Calculated properties

According to PBEsol, the (110) surface of BaSrSi (F$\bar{4}$3m) (slab thickness = 5.5 Å) has a VBM depth below vacuum of 2.52 eV.
At the r²SCAN level, the (010) surface of B$_4$P$_2$AsSb (Cm) (slab thickness = 5.0 Å) (remark: doubtful: the cell isn't fully relaxed) shows a VBM depth below vacuum of 5.54 eV.
According to rSCAN, the (100) surface of SrS3 (Aea2) (13.5 Å film) has a VBM depth below vacuum of 4.68 eV.
At the PBEsol level, the (010) surface of CsZnAs (C2/m) (slab thickness = 4.2 Å) shows a VBM depth below vacuum of 3.37 eV.
At the PBEsol level, the (100) surface of Zn2Sn2GeO8 (C2/m) (5.2 Å film) shows a VBM depth below vacuum of 7.13 eV.
At the PBEsol level, the (11$\bar{2}$0) surface of RaPbTeO$_6$ (P312) (slab thickness = 11.0 Å) (remark: doubtful: the cell isn't fully relaxed) shows a VBM depth below vacuum of 6.81 eV.
According to r²SCAN, the (010) surface of CdZn$_2$O$_3$ (Cc) (slab thickness = 5.0 Å) has a VBM depth below vacuum of 5.45 eV.
According to r²SCAN, the (100) surface of Ga$_3$Al$_2$As$_5$ (I$\bar{4}$m2) (slab thickness = 8.0 Å) has a VBM depth below vacuum of 5.38 eV.
At the r²SCAN level, the (11$\bar{2}$0) surface of KMg$_2$Cd$_2$As$_3$ (R$\bar{3}$m) (slab thickness = 11.0 Å) shows a VBM depth below vacuum of 4.52 eV.
According to HSEsol, the (001) surface of Gd2S3-type yttria (slab thickness = 19.2 Å) has a VBM depth below vacuum of 4.95 eV.
At the r²SCAN-L level, a sheet of CdSn2O2Br2 (C2/m) (1 layer) shows a VBM depth below vacuum of 5.92 eV.
At the HISS level, the (100) surface of Cu$_2$GeS$_3$ (copper germanium sulfide) (Cmc2$_1$) (slab thickness = 11.0 Å) shows a VBM depth below vacuum of 6.11 eV.
According to mBEEF, the (100) surface of SrO$_3$ (Aea2) (slab thickness = 8.8 Å) has a VBM depth below vacuum of 4.42 eV.
At the HSE06 level, the (001) surface of GeTe2 (C2/c) (14.4 Å film) (remark: doubtful: this k-mesh is coarse for a metal) shows a VBM depth below vacuum of 5.83 eV.
At the r²SCAN+rVV10 level, a 2D form of Ge$_4$SSe$_3$ (P2$_1$/m) (layer number N = 1) (remark: doubtful: it relaxed to a cell whose proportions differ from the given one's by over 8%) shows a VBM depth below vacuum of 5.09 eV.
At the HSE06 level, the (110) surface of CdZnO$_2$ (Cmc2$_1$) (slab thickness = 9.1 Å) (remark: doubtful: the cells may differ in a second way, such as a distortion that only some of them made, so their differences needn't come from the stated change) shows a VBM depth below vacuum of 6.35 eV.